Calculated properties

a free-standing (001) film of 6 cation layers cut from monoclinic (P21/c) HfO2, with 2 HF taken up on each face per 26 Å² cell
functional: r2SCAN+rVV10
remark: not checked against measurements
surface stress along the cell's 5.09 Å edge (positive if tensile): -0.95 N/m
surface stress perpendicular to the cell's 5.09 Å edge (positive if tensile): -0.93 N/m
magnitude of the shear surface stress along the cell's 5.09 Å edge: 1.17 N/m